Computed values

PET-MAD-S 1.6 (machine-learned potential) gives NbPtCu4 (No. 216) a shear modulus (Hill average) of 85.89 GPa, a Young's modulus (Hill average) of 225.2 GPa, an elastic constant C11 of 304.9 GPa, an elastic constant C12 of 145.9 GPa, an elastic constant C44 of 90.44 GPa and a Poisson's ratio (Hill average) of 0.311.
rVV10 predicts that C6H4Te4 (No. 14) has a shear modulus (Hill average) of 5.64 GPa, a Young's modulus (Hill average) of 14.81 GPa, a highest zone-centre vibration of the computed cell of 3074 cm⁻¹ and a Poisson's ratio (Hill average) of 0.313.
r²SCAN predicts that CdLa2MnO6 (R-3) has a shear modulus (Hill average) of 42.16 GPa, a Young's modulus (Hill average) of 115.7 GPa, an elastic constant C11 of 244.2 GPa, an elastic constant C12 of 126.5 GPa, an elastic constant C13 of 96.86 GPa and an elastic constant C33 of 235.1 GPa.
SevenNet-0 (machine-learned potential) predicts that Co5Ni3Ru2 (No. 38) has a shear modulus (Hill average) of 59.24 GPa, a Young's modulus (Hill average) of 161.1 GPa, a Poisson's ratio (Hill average) of 0.359, a longitudinal speed of sound in a polycrystal of 5.259 km/s, a transverse speed of sound in a polycrystal of 2.464 km/s and an elastic Debye temperature of 366.4 K.
PET-OMat-S (machine-learned potential) gives ordered Hg0.6Zn0.4S (No. 8) a shear modulus (Hill average) of 21.74 GPa, a Young's modulus (Hill average) of 57.75 GPa, a Poisson's ratio (Hill average) of 0.328, a longitudinal speed of sound in a polycrystal of 3.708 km/s, a transverse speed of sound in a polycrystal of 1.876 km/s and an elastic Debye temperature of 217.1 K.
SevenNet-0 (machine-learned potential) gives Co3GeO4 (No. 121) a shear modulus (Hill average) of 14.39 GPa, a Young's modulus (Hill average) of 41.26 GPa, an elastic constant C11 of 123.6 GPa, an elastic constant C12 of 94.84 GPa, an elastic constant C13 of 90.58 GPa and an elastic constant C33 of 130.6 GPa.
PET-OMAD-S (machine-learned potential) gives RhPd8 (No. 139) a shear modulus (Hill average) of 48.27 GPa, a Young's modulus (Hill average) of 134.4 GPa, an elastic constant C11 of 291.7 GPa, an elastic constant C12 of 141.1 GPa, an elastic constant C13 of 192.4 GPa and an elastic constant C33 of 239.8 GPa.
PET-OMat-S (machine-learned potential) predicts that Lu6PdIn2 (No. 189) has a shear modulus (Hill average) of 24.94 GPa, a Young's modulus (Hill average) of 65.09 GPa, an elastic constant C11 of 89.28 GPa, an elastic constant C12 of 46.22 GPa, an elastic constant C13 of 40.31 GPa and an elastic constant C33 of 72.25 GPa.
PET-MAD-S 1.6 (machine-learned potential) gives In2AlP2As (No. 8) a shear modulus (Hill average) of 33.95 GPa, a Young's modulus (Hill average) of 86.88 GPa, a Poisson's ratio (Hill average) of 0.280, a Vickers hardness (empirical estimate) of 5.126 GPa, a longitudinal speed of sound in a polycrystal of 5.012 km/s and a transverse speed of sound in a polycrystal of 2.772 km/s.
rVV10 predicts that silicon arsenide (No. 160) has a shear modulus (Hill average) of 24.34 GPa, a Young's modulus (Hill average) of 60.19 GPa, an elastic constant C11 of 134.6 GPa, an elastic constant C12 of 29.49 GPa and an elastic constant C13 of 12.89 GPa.
PBEsol gives LaNiO6Br (No. 149) (remark: not the ground state; doubtful: two programs disagree under PBEsol) a shear modulus (Hill average) of 50.93 GPa, a Young's modulus (Hill average) of 135.9 GPa, an elastic constant C11 of 231.0 GPa, an elastic constant C12 of 121.9 GPa, an elastic constant C13 of 90.46 GPa and a largest spin moment on one atom of 1.506 μB.
SevenNet-0 (machine-learned potential) predicts that Mn7LiCu4 (Pmm2) has a shear modulus (Hill average) of 53.05 GPa, a Young's modulus (Hill average) of 140.9 GPa, a Poisson's ratio (Hill average) of 0.328, a longitudinal speed of sound in a polycrystal of 5.138 km/s, a transverse speed of sound in a polycrystal of 2.601 km/s and an elastic Debye temperature of 385.7 K.